Calculated properties

[r2SCAN+rVV10] pristine copper (111) substrate, surface Cu atom (bonded to 9 Cu, and to C of the adsorbate; 0.1 Å above the adsorbate-free surface's top heavy atom) beside reacted LaCp3 (split into C10H10La (on Cu) and C5H5 (on Cu)), areal coverage of 1.14 per square nanometer (remark: other products may be lower): min. Cu-Cu bond distance = 2.49 Å, longest Cu-Cu bond distance = 2.62 Å, d(Cu–C_ads) = 2.18 Å